We ran rev-vdW-DF2 on CCCH₂O on Ir(100) and found that its d_min(C–Ir), adsorbate C to surface Ir is 2.06 angstrom, its d_min(O–Ir), adsorbate O to surface Ir is 2.15 angstrom, its longest carbon-carbon bond length in the adsorbate is 1.51 angstrom, its C–H bond distance in the adsorbate is 1.10 angstrom and its C–O bond distance in the adsorbate is 1.46 angstrom.